compound	symmetry	case	method	remark	result	expt.
ReO3-type tungstia	-	-	PBE	-	formation energy -2.14 eV per atom	formation enthalpy -843 kJ/mol (ReO3 type)
NbHfPb$_{2}$O$_{6}$	No. 123	+0.75% (001) biaxial strain	PBEsol	-	strain normal to the (001) plane -0.488 %	-
TaSbO5	I4mm	-	PBEsol	-	formation energy -1.90 eV per atom	-
Mo$_{3}$Zr$_{3}$C$_{2}$N$_{4}$	No. 164	-	r²SCAN	-	formation energy -0.49 eV per atom	-
ZrSiC$_{2}$	No. 186	-	PBEsol	-	electron effective mass 0.45 electron masses	-
MoWTe$_{4}$	No. 187	external pressure of 6 GPa	rev-vdW-DF2	-	lattice constant a 3.448 Å; lattice constant c 13.34 Å; density 9.552 g/cm³; mean distance to the nearest neighbour 2.705 Å; shortest distance from W to its first shell of neighbours 2.710 Å; longest distance from W to its first shell of neighbours 2.710 Å	-
Ge$_{3}$Si$_{3}$N$_{8}$	No. 166	+0.5% (0001) biaxial strain	PBE+D3(BJ)	-	volume 9.3 Å³ per atom	-
RhRe	No. 123	-	PBE	-	lattice constant a 2.695 Å; lattice constant c 3.958 Å; density 16.70 g/cm³; mean distance to the nearest neighbour 2.695 Å; shortest distance from Re to its first shell of neighbours 2.695 Å; longest distance from Re to its first shell of neighbours 2.747 Å	-
MnCdSeTe	No. 8	under uniaxial strain of -0.75% in the [100] direction	SevenNet-l3i5 (machine-learned potential)	-	volume 30.6 Å³ per atom	-
IrMoSi	No. 216	-	LDA	doubtful	mean Fermi velocity 3.694 10⁵ m/s	-
wurtzite GaN	P63mc	+3% shear strain between [1-100] and [0001]	PBEsol	-	mean distance to the nearest neighbour 1.941 Å; shortest distance from Ga to its first shell of neighbours 1.940 Å; longest distance from Ga to its first shell of neighbours 1.953 Å	-
HfGe2SiO8	P2/m	-	SevenNet-l3i5 (machine-learned potential)	-	volume 10.0 Å³ per atom	-
CoIr$_{7}$Ti$_{4}$	No. 12	external pressure of 10 GPa	r²SCAN	-	volume 14.7 Å³ per atom	-
thorium dodecaboride (ThB$_{12}$)	No. 225	-	PBEsol	-	volume 8.3 Å³ per atom	-
ZnPtSi	No. 216	-	PBEsol	without LO-TO splitting	highest zone-center phonon 242 cm⁻¹	-
Pb$_{3}$Cs$_{4}$GeBr$_{12}$	No. 229	-	LDA	doubtful: it includes the strain energy of another functional's geometry	formation energy -1.47 eV per atom	-